Computed values

At the DD-r2SCAN level, a Ga vacancy paired with a Ca dopant on a Ga site (V_Ga–Ca_Ga) in wurtzite GaN (net spin moment: 2 μB for charge -2, 1 μB for charge -3) (remark: one charge is never the lowest (negative U); the pair isn't bound at some charges; such values missed their lab check) shows a relaxation energy (charge -2, from the geometry of charge -3) of 0.57 eV, a Huang Rhys factor (charge -2, from the geometry of charge -3) of 13, an effective phonon energy (charge -2, along the -2/-3 configuration coordinate) of 36 meV, a relaxation energy (charge -3, from the geometry of charge -2) of 0.65 eV, a Huang Rhys factor (charge -3, from the geometry of charge -2) of 15 and an effective phonon energy (charge -3, along the -2/-3 configuration coordinate) of 39 meV.
According to DFT-r2SCAN, a H interstitial defect paired with a Fe dopant on a Ga site (H_i–Fe_Ga) in monoclinic Ga2O3 (at the Ga site with 6 O neighbors (average distance 2.00 Å), spin moment 5 μB in the +1 charge state and 4 μB in the 0 charge state, with the +1 charge state in a metastable structure) (remark: from an extrapolated curve; such values missed their lab check) has a relaxation energy (charge 0, from the geometry of charge +1) of 0.78 eV and a Huang Rhys factor (charge 0, from the geometry of charge +1) of 16.